| Compound | Case | Method | Remark | Segregation energy from its most stable site in bulk Ir (negative if bound) [eV] |
|---|---|---|---|---|
| As diffusion along the Σ11 (113)[1-10] symmetric tilt grain boundary in fcc Ir | - | DFT-r2SCAN | this method missed its lab check | -0.85 |
| diffusion of Zr along the coincidence interface between Ir(111) and Ti-terminated TiN(111) | near-coincidence 16:13 cell, rotated through 13.9°, TiN layer under 0.8% and 0.8% in-plane strain | DFT-PBEsol | the same calculation in r2SCAN missed its lab check; an idealized interface; metastable, as the host can rebuild around the defect | -0.03 |